We ran r2SCAN+rVV10 on the etch step (*O)SiF3 + CF4(g) → *OCF3 + SiF4(g) (CF4 breaking the last Si-O back bond; once the site has reacted with 2 HF) on (101)-oriented SiO2 in the alpha-cristobalite phase with 4.9 surface F atoms per nm² (1.63 nm² cell) (remark: this method missed its lab check on barriers) and found that its activation barrier (from the adsorbed state) is 3.44 eV, its transition-state energy (relative to the separated reactants) is 3.20 eV, its reverse barrier (from the adsorbed products) is 3.51 eV and its overall barrier (largest rise from any state to a later one, desorption included) is 3.44 eV.